Simulation summary

## substitutional Cl at the O site in a-InGaZnO with In:Ga:Zn = 4:2:3, mean of the values at the individual sites
HISS results
remark: a learned potential made the glass; not checked against measurements
incorporation energy of ½Cl₂ into the O vacancy (initial charge 0, final charge +1, Fermi energy at the CBM, negative if exothermic): -1.58 eV
incorporation energy of ½Cl₂ into the O vacancy (initial charge +2, final charge +1, Fermi energy at the CBM, negative if exothermic): -1.90 eV

## substitutional fluorine impurity (F_O) in an amorphous oxide of Ga and Zn in the atomic ratio 1:5, O site, d(Ga–O) = 1.82, 1.84 Å and d(Zn–O) = 1.98 Å in the defect-free cell
r2SCAN results
remark: a learned potential made the glass; not checked against measurements; one site in one model
incorporation energy of ½F₂ into the O vacancy (initial charge 0, final charge +1, Fermi energy at the CBM, negative if exothermic): -4.54 eV
incorporation energy of ½F₂ into the O vacancy (initial charge +2, final charge +1, Fermi energy at the CBM, negative if exothermic): -4.31 eV

## substitutional Cl at the O site in a-InGaZnO with In:Ga:Zn = 2:1:2, O site with d(O–Ga) = 1.82 Å and d(O–In) = 2.17, 2.27, 2.31 Å in the defect-free cell
HISS results
remark: a learned potential made the glass; not checked against measurements; one site in one model
incorporation energy of ½Cl₂ into the O vacancy (initial charge 0, final charge +1, Fermi energy at the CBM, negative if exothermic): -1.37 eV
incorporation energy of ½Cl₂ into the O vacancy (initial charge +2, final charge +1, Fermi energy at the CBM, negative if exothermic): -1.96 eV

## chlorine-on-oxygen substitutional defect in InGaZnO₄ (amorphous, 270 K/ps cooling), oxygen position formerly bound to one gallium (1.82 Å) and two indium atoms (2.14, 2.32 Å)
r2SCAN results
remark: a learned potential made the glass; not checked against measurements; one site in one model; includes a lasting rearrangement of the glass
incorporation energy of ½Cl₂ into the O vacancy (initial charge 0, final charge +1, Fermi energy at the CBM, negative if exothermic): -2.02 eV
incorporation energy of ½Cl₂ into the O vacancy (initial charge +2, final charge +1, Fermi energy at the CBM, negative if exothermic): -1.58 eV

## substitutional fluorine impurity (F_O) in an amorphous oxide of In and Ga in the atomic ratio 1:2, nearest neighbors of the original O atom: Ga (1.85 Å), In (2.12 Å), In (2.19 Å), Ga (2.21 Å)
HSE06 results
remark: a learned potential made the glass; not checked against measurements; one site in one model
incorporation energy of ½F₂ into the O vacancy (initial charge 0, final charge +1, Fermi energy at the CBM, negative if exothermic): -4.01 eV
incorporation energy of ½F₂ into the O vacancy (initial charge +2, final charge +1, Fermi energy at the CBM, negative if exothermic): -4.86 eV

## N on O's site in amorphous In-Ga oxide (In:Ga = 3:1), at an O site originally bonded to Ga at 1.84 Å, Ga at 1.88 Å, In at 2.18 Å
HSE06 (relaxed in HSE06) results
remark: a learned potential made the glass; not checked against measurements, and a related check on crystals missed; one site in one model
incorporation energy of ½N₂ into the O vacancy (initial charge 0, final charge -1, Fermi energy at the CBM, negative if exothermic): 0.16 eV
incorporation energy of ½N₂ into the O vacancy (initial charge +2, final charge -1, Fermi energy at the CBM, negative if exothermic): 0.35 eV

## substitutional nitrogen impurity (N_O) in an amorphous oxide of In and Zn in the atomic ratio 2:1, oxygen position formerly bound to one zinc (1.90 Å) and two indium atoms (2.05, 2.08 Å)
HSE06 results
remark: a learned potential made the glass; not checked against measurements, and a related check on crystals missed; one site in one model; includes a lasting rearrangement of the glass
incorporation energy of ½N₂ into the O vacancy (initial charge 0, final charge -1, Fermi energy at the CBM, negative if exothermic): 1.18 eV
incorporation energy of ½N₂ into the O vacancy (initial charge +2, final charge -1, Fermi energy at the CBM, negative if exothermic): 1.76 eV

## substitutional nitrogen impurity (N_O) in an amorphous oxide of In and Zn in the atomic ratio 1:2, oxygen position formerly bound to one zinc (1.88 Å) and two indium atoms (2.03, 2.05 Å)
r2SCAN results
remark: a learned potential made the glass; not checked against measurements, and a related check on crystals missed; one site in one model
incorporation energy of ½N₂ into the O vacancy (initial charge 0, final charge -1, Fermi energy at the CBM, negative if exothermic): 1.04 eV
incorporation energy of ½N₂ into the O vacancy (initial charge +2, final charge -1, Fermi energy at the CBM, negative if exothermic): 0.39 eV

## substitutional Cl at the O site in a-InGaZnO with In:Ga:Zn = 1:3:6, O site with d(O–Ga) = 1.84 Å and d(O–Zn) = 1.99, 2.01, 2.07 Å in the defect-free cell
DD-PBE0 results
remark: a learned potential made the glass; not checked against measurements; one site in one model
incorporation energy of ½Cl₂ into the O vacancy (initial charge 0, final charge +1, Fermi energy at the CBM, negative if exothermic): -1.68 eV
incorporation energy of ½Cl₂ into the O vacancy (initial charge +2, final charge +1, Fermi energy at the CBM, negative if exothermic): -2.72 eV

## substitutional Cl at the O site in a-InGaZnO with In:Ga:Zn = 1:1:2, on the O site with neighbors Zn (1.94 Å), Zn (2.00 Å), In (2.12 Å) and Ga (2.14 Å) in the pristine host
HSE06 (relaxed in HSE06) results
remark: a learned potential made the glass; not checked against measurements; one site in one model
incorporation energy of ½Cl₂ into the O vacancy (initial charge 0, final charge +1, Fermi energy at the CBM, negative if exothermic): -1.30 eV
incorporation energy of ½Cl₂ into the O vacancy (initial charge +2, final charge +1, Fermi energy at the CBM, negative if exothermic): -2.50 eV

## substitutional Cl at the O site in a-InGaZnO with In:Ga:Zn = 1:3:2, O site with d(O–Ga) = 1.82 Å and d(O–Zn) = 1.99, 2.00, 2.02 Å in the defect-free cell
HSE06 (relaxed in HSE06) results
remark: a learned potential made the glass; not checked against measurements; one site in one model
incorporation energy of ½Cl₂ into the O vacancy (initial charge 0, final charge +1, Fermi energy at the CBM, negative if exothermic): -1.05 eV
incorporation energy of ½Cl₂ into the O vacancy (initial charge +2, final charge +1, Fermi energy at the CBM, negative if exothermic): -1.49 eV

## substitutional fluorine impurity (F_O) in an amorphous oxide of In and Ga in the atomic ratio 2:1, oxygen position formerly bound to one gallium (1.83 Å) and two indium atoms (2.03, 2.11 Å)
HSE06 results
remark: a learned potential made the glass; not checked against measurements; one site in one model
incorporation energy of ½F₂ into the O vacancy (initial charge 0, final charge +1, Fermi energy at the CBM, negative if exothermic): -4.46 eV
incorporation energy of ½F₂ into the O vacancy (initial charge +2, final charge +1, Fermi energy at the CBM, negative if exothermic): -4.08 eV

## substitutional N at the O site in a-InGaZnO with In:Ga:Zn = 1:2:1, mean of the values at the individual sites
r2SCAN results
remark: a learned potential made the glass; not checked against measurements, and a related check on crystals missed; the sites that gave a value needn't be typical
incorporation energy of ½N₂ into the O vacancy (initial charge 0, final charge -1, Fermi energy at the CBM, negative if exothermic): 0.18 eV
incorporation energy of ½N₂ into the O vacancy (initial charge +2, final charge -1, Fermi energy at the CBM, negative if exothermic): 0.27 eV

## substitutional fluorine impurity (F_O) in an amorphous oxide of Ga and Zn in the atomic ratio 1:1, Ga–O bond distances of 1.88, 1.88 and 1.97 Å at this oxygen site before the defect is introduced
HSE06 (relaxed in HSE06) results
remark: a learned potential made the glass; not checked against measurements; one site in one model
incorporation energy of ½F₂ into the O vacancy (initial charge 0, final charge +1, Fermi energy at the CBM, negative if exothermic): -3.72 eV
incorporation energy of ½F₂ into the O vacancy (initial charge +2, final charge +1, Fermi energy at the CBM, negative if exothermic): -4.77 eV

## substitutional F at the O site in a-InGaZnO with In:Ga:Zn = 5:1:6, mean of the values at the individual sites
DD-PBE0 results
remark: a learned potential made the glass; not checked against measurements; the sites that gave a value needn't be typical
incorporation energy of ½F₂ into the O vacancy (initial charge +2, final charge +1, Fermi energy at the CBM, negative if exothermic): -4.52 eV